DFT results

Formula, Space group, Functional, Result
MoCuAl2, Cmmm, DFT-r2SCAN, mean Bader effective charge QB of Mo -1.53 e; mean Bader effective charge QB of Cu -0.69 e; mean Bader effective charge QB of Al 1.11 e
Pb3SnBr6Cl2, No. 12, r2SCAN+rVV10, mean Bader effective charge QB of Pb 1.26 e; mean Bader effective charge QB of Sn 1.20 e; mean Bader effective charge QB of Br -0.60 e; mean Bader effective charge QB of Cl -0.68 e
Mg2Pd2Au, No. 36, DFT-r2SCAN, mean Bader effective charge QB of Mg 1.59 e; mean Bader effective charge QB of Pd -0.98 e; mean Bader effective charge QB of Au -1.22 e
C9H16B10O, P-1, r2SCAN+rVV10, mean Bader effective charge QB of C -0.25 e; mean Bader effective charge QB of H -0.31 e; mean Bader effective charge QB of B 0.86 e; mean Bader effective charge QB of O -1.37 e
Au4InGa2, No. 166, DFT-r2SCAN, mean Bader effective charge QB of Au -0.57 e; mean Bader effective charge QB of In 0.86 e; mean Bader effective charge QB of Ga 0.72 e
CaScMg4, No. 12, DFT-r2SCAN, mean Bader effective charge QB of Ca 1.17 e; mean Bader effective charge QB of Sc 0.85 e; mean Bader effective charge QB of Mg -0.51 e
RbCdIn2Br5, No. 140, r2SCAN+rVV10, mean Bader effective charge QB of Rb 0.85 e; mean Bader effective charge QB of Cd 0.99 e; mean Bader effective charge QB of In 0.74 e; mean Bader effective charge QB of Br -0.66 e
AgSb3, No. 166, r2SCAN+rVV10, mean Bader effective charge QB of Ag -0.13 e; mean Bader effective charge QB of Sb 0.04 e
Sc2In3, No. 83, DFT-r2SCAN, mean Bader effective charge QB of Sc 1.33 e; mean Bader effective charge QB of In -0.89 e
SrCa7Mn6Cr2O23, No. 1, r2SCAN+U, mean Bader effective charge QB of Sr 1.60 e; mean Bader effective charge QB of Ca 1.60 e; mean Bader effective charge QB of Mn 1.94 e; mean Bader effective charge QB of Cr 2.00 e; mean Bader effective charge QB of O -1.24 e
C9H5N2NiS2, No. 15, r2SCAN+rVV10, mean Bader effective charge QB of Ni 0.69 e; mean Bader effective charge QB of C 0.13 e; mean Bader effective charge QB of N -1.25 e; mean Bader effective charge QB of H 0.14 e; mean Bader effective charge QB of S -0.02 e
SnWO4, No. 13, DFT-r2SCAN, mean Bader effective charge QB of Sn 1.55 e; mean Bader effective charge QB of W 3.04 e; mean Bader effective charge QB of O -1.15 e